Simulation summary

formula & system & functional & remark & result \\
\hline
porous OSG (SiCOH) with CH3/Si = 2/3 (Si27C18O45H54 cell) & reaction Si-CH3 + NH3 → Si-NH2 + CH4 of one molecule with one Si-CH3 bond, scission of a representative 1.84 Å bond, with 3 O and 1 C around the attacked silicon and 3 H and 1 Si around the leaving carbon, whose other bonds lie 109°, 111° and 112° from it & r2SCAN+rVV10 & the glass is a bond-switching model & zero-point correction to the energy of the molecule beside the bond before it reacts (relative to the free gas and the empty glass) 0.04 eV; zero-point correction to the transition-state energy (relative to the free gas and the empty glass) -0.05 eV; zero-point correction to the reaction energy (from the free gas and the empty glass, with the by-product removed to the gas) -0.01 eV \\
Si36N22C28H54 model of a-SiCN:H at 39 at% H & reaction Si-N + NH3 → Si-NH2 + H-N of one molecule with one Si-N bond, single reaction site chosen for low E_product, 1.79 Å bond, first shell of attacked Si: 4 N, of leaving N: 3 Si, θ at N = 112° and 127° relative to the bond & r2SCAN+rVV10 & the glass is a bond-switching model & zero-point correction to the energy of the molecule beside the bond before it reacts (relative to the free gas and the empty glass) 0.04 eV; zero-point correction to the transition-state energy (relative to the free gas and the empty glass) 0.02 eV; zero-point correction to the reaction energy (from the free gas and the empty glass) 0.09 eV \\